First-principles data

| compound | symmetry | method | remark | energy of formation [eV/atom] |
|---|---|---|---|---|
| Ga4PAs2Sb | I-4 | DFT (PBEsol) | - | -0.26 |
| Al4AsSb3 | Pmm2 | DFT (r2SCAN) | - | -0.34 |
| Lu2PtAg | P4/mmm | DFT (r2SCAN) | - | -0.86 |
| ordered TaSe0.75S1.25 | P3m1 | mBEEF | doubtful: it includes the strain energy of another functional's geometry | -0.89 |